Simulation summary

formula	symmetry	case	functional	result
MoCs<sub>2</sub>Br<sub>6</sub>	Fm-3m	aluminum at the molybdenum position (Al<sub>Mo</sub>), substitution level 1/4	DFT-PBEsol	electronic density of states near the Fermi level (within about 0.4 eV) 0.351 states/eV per atom; spin polarization near E<sub>F</sub> 92.77 %; M<sub>tot</sub> per cell 5 μ_B; largest local magnetic moment (spin contribution) 1.284 μ_B
Ta<sub>2</sub>Si (ditantalum silicide)	I4/mcm	silver at the tantalum position (Ag<sub>Ta</sub>), substitution level 1/16	DFT-r2SCAN	electronic density of states near the Fermi level (within about 0.4 eV) 0.513 states/eV per atom